First-principles data

According to DFT-r2SCAN, Ti-site Ag in Ti4O5 (I4/m) (substitution level 1/16) has a unit cell dimension a of 6.671 Å, a unit-cell edge length c of 4.150 Å, a mean dopant-site bond length (CN = 6) of 2.295 Å and a lattice volume change on a per-atom basis of 2.425 %.

According to DFT-PBEsol, a neutral Se vacancy (site 2 of 4) in KLaSiSe4 (P21) (pure-element reservoirs, 28-atom supercell) has a ΔE_f of 2.3 eV.

According to HSE12s, a (0001) film of TaRh3 (about 11 Å thick, with Co for the outermost Rh) has a calculated energy band gap of 0.0 eV.

At the DFT-PBEsol level, a neutral Co vacancy (site 2 of 2) in IrRhCo2 (I-4m2) (36-atom cell) shows an electronic density of states near the Fermi level (within about 0.4 eV) of 1.403 states/eV per atom, a spin polarisation of the electronic states near the Fermi level of -11.34 %, a net spin magnetization integrated over the cell of 17.02 μ_B and a maximum local spin moment of 1.141 μ_B.